DFT results

According to r2SCAN+SOC, AgIn5 in P4/mmm has a density of states N(E) averaged over approximately EF ± 0.4 eV of 0.417 states/eV per atom.

At the PBEsol level, the (100) surface plane of LaNi9In2 in P4/mbm (4.1 Å thick) shows a total magnetic moment per atom of 0.25 μB/atom.

At the PBEsol level, a Nb-on-Ti substitution (Nb_Ti) in A15 Ti3Ir (1 in every 24 substituted) shows a density of states N(E) averaged over approximately EF ± 0.4 eV of 1.262 states/eV per atom.

At the PBEsol+D3(BJ)-ATM level, a Na-on-Li substitution (Na_Li) in Li2NbVSe4 in P-6m2 (1 in every 8 substituted) shows a substitution energy of 0.65 eV.

At the r2SCAN+rVV10 level, a neutral N-site vacancy (V_N) in SrNi2Si2N in I4/mmm (vs. pure elements, 30 atoms/cell) shows a ΔEf of 2.77 eV.

According to r2SCAN, the (100) surface plane of HfZrAg in I4mm (8.0 Å thick) has a density of states N(E) averaged over approximately EF ± 0.2 eV of 0.955 states/eV per atom.

According to r2SCAN-L, a neutral interstitial H atom (H_i) in V6CrGe in Pm-3 (cell size N_atoms = 32) has a density of states N(E) averaged over approximately EF ± 0.4 eV of 0.908 states/eV per atom.

At the r2SCAN-L level, Au8In in C2/m (remark: doubtful: it includes the strain energy of another functional's geometry) shows a formation energy of -0.03 eV per atom.

According to rMS-RPBEl, the (10-10) surface plane of beta-sodium azide (6.3 Å thick) has a calculated direct band gap of 2.946 eV.

At the HSE06 level, a neutral Y-on-Zn antisite defect (Y_Zn) (14-fold site) in MgY3Zn4 in R-3m (vs. pure elements, 32 atoms/cell) (remark: doubtful: it includes the strain energy of another functional's geometry) shows a ΔEf of 2.13 eV.

According to HSE06, a neutral Sr-site vacancy (V_Sr) in SrMg2Y in P4/mmm (cell size N_atoms = 32) has a density of states N(E) averaged over approximately EF ± 0.4 eV of 0.782 states/eV per atom.

According to HSE06, the (010) surface plane of NaO2Br in P21/c (17.0 Å thick) has a surface energy per unit area of 0.13 J m⁻².

According to HSE06, the (10-10) surface plane of Mg4Pt2PdAu in R-3m (5.2 Å thick) has a calculated VBM–CBM gap of 0.00 eV.

According to LDA, a neutral Zn-site vacancy (V_Zn) (next to 2 Rh and 10 Zn) in RhZn7 in Fm-3m (rhodium-rich, 32 atoms/cell) (remark: doubtful: it includes the strain energy of another functional's geometry) has a ΔEf of 0.79 eV.

According to HSE06, La2Co2B3C in P1 (remark: doubtful: it includes the strain energy of another functional's geometry) has a ΔH_mix relative to LaCoC2 (Cc) and LaCoB2 (Cc) of 15.16 meV/atom.

According to r2SCAN, a Fe-on-In substitution (Fe_In) in L12 Pt3In (1 in every 8 substituted) has a substitution energy of 0.66 eV.

According to r2SCAN, La12Ag2AuZn6Al3 in C2/m has a formation energy of -0.37 eV per atom.

According to PBEsol+DMFT, a neutral Zr-site vacancy (V_Zr) (site 1 of 2) in Zr3TiN4 in I4/mmm (cell size N_atoms = 32) has a largest paramagnetic-state d-shell local moment at long times of 0.143 Bohr magnetons and a maximum instantaneous local moment of a d shell of 1.422 Bohr magnetons.

According to r2SCAN+SOC, the (100) surface of RhPt2B in Pmmn (8.3 Å film) has a calculated VBM–CBM gap of 0.00 eV.

According to PBEsol+DMFT, the (010) surface plane of Ni2Si (dinickel silicide) in Pmmn (5.6 Å thick) has a calculated VBM–CBM gap of 0.00 eV. As measured, bulk Ni2Si (Pnma) has a band gap of 0 eV (metallic, no gap).

According to r2SCAN, the (10-10) surface plane of Pb3Sn3S2Se4 in P-3m1 (10.9 Å thick) has a VBM depth below vacuum of 4.68 eV.

According to PBEsol, a neutral Sn-site vacancy (V_Sn) in SnGe3 in Pmm2 (tin-rich, 32 atoms/cell) has a ΔEf of 1.80 eV.

According to HISS, the (001) surface plane of Pd2Au5Ag2 in C2/m (8.1 Å thick) (remark: doubtful) has a density of states N(E) averaged over approximately EF ± 0.2 eV of 0.179 states/eV per atom.

At the HSE06 level, a neutral Ca vacancy in Ca2VO3 in Immm (36-atom cell) shows a calculated largest Eg near the Fermi energy of 2.513 eV, a calculated energy gap between occupied and unoccupied states of 2.513 eV, a total magnetization of the cell of 2 Bohr magnetons and a maximum local spin moment of 2.431 Bohr magnetons.

At the PBEsol level, the (100) surface plane of Ir2NiO6 in P42/mnm (6.6 Å thick) shows a total magnetic moment per atom of 0.17 μB/atom.

According to PBEsol, the (100) surface of Au3Ag in I4/mmm (6.1 Å film) has a surface energy per unit area of 1.20 J m⁻².

At the N12 level, the (100) surface plane of SrZn2GeSi in I4mm (6.5 Å thick) (remark: doubtful) shows a density of states N(E) averaged over approximately EF ± 0.2 eV of 0.474 states/eV per atom.

According to r2SCAN+SOC, the (001) surface plane of MgAg3ZnGa in P21/m (8.9 Å thick) (remark: doubtful) has a work function Φ of 4.07 eV.

According to PBEsol, the (11-20) surface of ZrV3C4 in R-3m (6.0 Å film) has a work function Φ of 3.96 eV.

At the HSEsol level, the (110) surface plane of Ti5Rh4Pt in P4/mmm (8.2 Å thick) shows a work function Φ of 4.41 eV.

According to SevenNet-l3i5 (machine-learned potential), the (110) surface plane of V3Mo in Cmcm (9.8 Å thick) has a surface energy per unit area of 3.05 J m⁻².

According to r2SCAN, AgZnCdAlS4 in I-4 has a B0 of 70 GPa.